{"compound": "Ba₂Pt₄Zn₃Ga intermetallic", "space_group": "P4̄m2", "method": "r2SCAN", "asymmetry parameter η of the Ga EFG tensor": 0.00}
{"compound": "strontium silver antimonide (SrAgSb)", "space_group": "P6̄2m", "method": "r²SCAN+rVV10", "asymmetry parameter η of the Ag EFG tensor": 0.15}
{"compound": "Ni₂Pt₃Cu₄ intermetallic", "space_group": "C2/m", "method": "r2SCAN", "asymmetry parameter η of the Ni EFG tensor": 0.16}
{"compound": "lead osmium fluoride (PbOsF₆)", "space_group": "P1̄", "method": "r2SCAN", "asymmetry parameter η of the Pb EFG tensor": 0.22, "principal EFG component V_zz at the Os site [×10²¹ V/m²]": 34.9, "asymmetry parameter η of the Os EFG tensor": 0.36, "absolute value of the nuclear quadrupole coupling constant of osmium [MHz]": 725, "highest nuclear quadrupole resonance frequency of osmium [MHz]": 370}
{"compound": "In4SnTe3", "space_group": "I4/mcm", "method": "r²SCAN+rVV10", "asymmetry parameter η of the In EFG tensor": 0.10, "principal EFG component V_zz at the Sn site [×10²¹ V/m²]": -3.39, "asymmetry parameter η of the Sn EFG tensor": 0.00}
{"compound": "Pd2Ag2Au7", "space_group": "Immm", "method": "r2SCAN", "asymmetry parameter η of the Ag EFG tensor": 0.08}
{"compound": "HfAu₂Zn₈ intermetallic", "space_group": "Immm", "method": "r2SCAN", "asymmetry parameter η of the Hf EFG tensor": 0.44, "principal EFG component V_zz at the Au site [×10²¹ V/m²]": -13.1, "asymmetry parameter η of the Au EFG tensor": 0.08}
{"compound": "Ba₈SbP₄", "space_group": "C2/m", "method": "r²SCAN+rVV10", "asymmetry parameter η of the Sb EFG tensor": 0.11}